- Sr, slab cut parallel to the (10-10) plane, approx. thickness 11 Å, Mg instead of the outermost Sr: DFT (r2SCAN) vacuum work function 2.91 eV
- NbMo in Cmmm, (100) surface, 11.3 Å film: WC vacuum work function 3.80 eV
- 4H-Ag(0001) surface in P63/mmc, 11.7 Å thin film: PBE+D2 vacuum work function 4.44 eV [measured: Ag (Fm-3m): work function = 4.6 eV (electrode layer, UPS)]
- monoclinic MoSn2S6 in C2/m, free-standing 2D crystal, layer count 1: vdW-DF (remark: doubtful: the cells may differ in a second way, such as a distortion that only some of them made, so their differences needn't come from the stated change) vacuum work function 6.04 eV
- Ca2N, slab cut parallel to the (11-20) plane, thickness: approx. 9 Å: r²SCAN+rVV10 vacuum work function 2.38 eV
- Zr2S2TeSe, free-standing 2D crystal: DFT-PBE vacuum work function 4.99 eV
- TiS in P63/mmc, (10-10) surface, 8.5 Å film: DFT (r2SCAN) vacuum work function 3.89 eV
- orthorhombic HfTiN(010) surface in Cmmm, 14.9 Å thin film: AM05 vacuum work function 2.99 eV
- rock-salt HfN(001) surface in Fm-3m, 11.2 Å thin film: DFT (r2SCAN) vacuum work function 2.09 eV [measured: HfN (Fm-3m): work function = 3.7 eV]
- WMo2 in Cmcm, (001) surface, 11.1 Å film: DFT (r2SCAN) vacuum work function 4.61 eV
- MoFe2B4, slab cut parallel to the (001) plane, thickness: approx. 12 Å: DFT-PBE vacuum work function 4.56 eV
- SnGeTe3Se, free-standing 2D crystal: DFT-PBEsol (remark: doubtful) vacuum work function 5.05 eV
- NiAgAl2 in C2/m, (010) surface, 7.1 Å film: vdW-DF vacuum work function 4.24 eV
- L12 Ag3In(111) surface, 9.6 Å thin film: DFT (LDA) vacuum work function 4.67 eV
- Ti3Nb3Bi2 in R32, (10-10) surface, 10.8 Å film: DFT-PBEsol vacuum work function 3.72 eV
- Be3Mn in Pm-3m, (111) surface, 11.2 Å film: DFT-PBEsol vacuum work function 5.28 eV
- MoPI in P63mc, sheet, 1 layer: rev-vdW-DF2 (remark: doubtful) vacuum work function 3.61 eV
- rhombohedral Mn2NiAuSb2(11-20) surface in R3m, 8.6 Å thin film: DFT-PBE vacuum work function 4.21 eV
- WC-type NbN in P-6m2, (11-20) surface, 5.9 Å film: DFT-PBEsol vacuum work function 4.10 eV [measured: NbN (phase not stated): work function = 3.92 eV]
- rhombohedral InGaTe2(11-20) surface in R-3m, 8.5 Å thin film: r²SCAN+rVV10 vacuum work function 4.76 eV
- tetragonal WSi2 in I4/mmm, (101) surface, 14.9 Å film: AM05 vacuum work function 4.92 eV [measured: WSi2 (I4/mmm): work function = 4.7 eV (approximate mid-value of reported values)]
- orthorhombic ZrTiSi2(100) surface in Pmn21, 5.6 Å thin film: DFT (LDA) vacuum work function 4.13 eV
- Co2HfSi2 in I4/mmm, (100) surface, 7.4 Å film: DFT-PBE vacuum work function 4.59 eV
- monoclinic TaMoS4 in C2/m, free-standing 2D crystal, thickness of 2 layers: rev-vdW-DF2 vacuum work function 6.19 eV